According to r2SCAN molecular dynamics, one impact of a neutral 50 eV Ar atom on (100)-oriented Si slab with a 2×1 reconstruction and every dimer atom singly terminated by H (incidence at 75° to the normal, projectile path 1.61 Å from H raised 1.4 Å above the top and 0.75 Å from H raised 1.4 Å above the top, 0 K slab, depths from the highest atom of the host, negative above it) (remark: one trajectory, not a mean) has a projectile depth d(t = 175.3 fs) of -4.45 Å. At the r2SCAN molecular dynamics level, one impact of a neutral 35 eV Ar atom on amorphous Al2O3 with no surface termination (normal incidence, impact parameters 0.79 Å to O (0.6 Å deep) and 0.88 Å to Al (1.2 Å deep), slab at 0 K, depth measured from the topmost host atom, positive inward) (remark: one trajectory, not a mean; a learned potential made the glass) shows a projectile depth d(t = 1 fs) of -2.62 Å, a projectile depth d(t = 6 fs) of -1.97 Å, a projectile depth d(t = 11 fs) of -1.33 Å, a projectile depth d(t = 16.1 fs) of -0.71 Å, a projectile depth d(t = 23 fs) of -0.08 Å and a projectile depth d(t = 24.3 fs) of 0.00 Å. According to r2SCAN molecular dynamics, one impact of a neutral 50 eV Ar atom on bare Cu(111) (incident at 75° from the normal, on a line that passes 1.76 Å from Cu at the top and 1.16 Å from Cu at the top, slab at 0 K, depths below the host's highest atom, negative above it) (remark: one trajectory, not a mean) has a projectile depth d(t = 26 fs) of -2.84 Å, a projectile depth d(t = 30.1 fs) of -2.67 Å, a projectile depth d(t = 59.8 fs) of -1.74 Å, a projectile depth d(t = 67.6 fs) of -1.67 Å, a projectile depth d(t = 85.8 fs) of -2.01 Å and a projectile depth d(t = 115.8 fs) of -3.00 Å. According to r2SCAN molecular dynamics, one impact of a neutral 25 eV Ar atom on GaN(0001) carrying 3 Cl per 4 outermost Ga (normal incidence, aimed 0.1 Å from the highest Ga atom, on a line passing 1.78 Å from Cl 1.8 Å above the top and 1.85 Å from Cl 1.8 Å above the top, slab at 0 K, depth measured below the host's highest atom, negative above it) (remark: one trajectory, not a mean) has a projectile depth d(t = 41.8 fs) of -1.43 Å, a projectile depth d(t = 46.4 fs) of -1.35 Å, a projectile depth d(t = 138.4 fs) of -2.20 Å, a projectile depth d(t = 220.3 fs) of -3.46 Å, a projectile depth d(t = 270.8 fs) of -4.34 Å and a projectile depth d(t = 338.2 fs) of -5.65 Å. At the r2SCAN molecular dynamics level, one impact of a neutral 25 eV Ar atom on adsorbate-free Mo(110) (launched straight down at a 0 K slab, toward a spot 0.1 Å from the highest Mo atom, on a line 0.10 Å from a top Mo and 1.47 Å from another Mo 2.1 Å below the top, depths counted down from the highest host atom, negative values lying above it) (remark: one trajectory, not a mean) shows a projectile depth d(t = 1.2 fs) of -4.17 Å, a projectile depth d(t = 7.1 fs) of -3.52 Å, a projectile depth d(t = 13 fs) of -2.87 Å, a projectile depth d(t = 19 fs) of -2.22 Å, a projectile depth d(t = 25.5 fs) of -1.59 Å and a projectile depth d(t = 28.5 fs) of -1.42 Å. According to r2SCAN molecular dynamics, one impact of a neutral 15 eV He atom on bare W(100) (incident along the normal, on a line that passes 1.86 Å from W at the top and 1.91 Å from W at the top, slab at 0 K, depths below the host's highest atom, negative above it) (remark: one trajectory, not a mean) has a projectile depth d(t = 16.6 fs) of 0.86 Å, a projectile depth d(t = 20.2 fs) of 1.20 Å, a projectile depth d(t = 23 fs) of 1.39 Å, a projectile depth d(t = 51.5 fs) of 1.05 Å, a projectile depth d(t = 115.7 fs) of 1.92 Å and a projectile depth d(t = 178.3 fs) of 2.20 Å. At the r2SCAN molecular dynamics level, one impact of a neutral 5 eV O atom on F- and NH-containing amorphous Si3N4 after atomic rearrangement (0° incidence (along the normal), aimed 0.1 Å from the top Si atom, passing an F 0.6 Å above the top at 0.69 Å and an Si 0.8 Å below the top at 0.10 Å, slab temperature 0 K, depths from the uppermost host atom, positive into the slab) (remark: one trajectory, not a mean; a learned potential made the glass) shows a projectile depth d(t = 1.2 fs) of -3.41 Å, a projectile depth d(t = 9.3 fs) of -2.78 Å, a projectile depth d(t = 17.4 fs) of -2.17 Å, a projectile depth d(t = 29.9 fs) of -1.53 Å, a projectile depth d(t = 44.9 fs) of -1.03 Å and a projectile depth d(t = 56.9 fs) of -0.58 Å. According to r2SCAN molecular dynamics, one impact of a neutral 50 eV Ar atom on bare Si0.5Ge0.5(100), with buckled dimers (p(2×2)) (incident along the normal, aimed at a point 0.1 Å from the highest atom, which is Ge, on a line that passes 0.09 Å from Ge at the top and 1.84 Å from Ge 1.7 Å below the top, slab at 0 K, depths below the host's highest atom, negative above it) (remark: the slab is thin for this impact; one trajectory, not a mean) has a projectile depth d(t = 33.7 fs) of -1.51 Å and a projectile depth d(t = 47.3 fs) of -2.09 Å.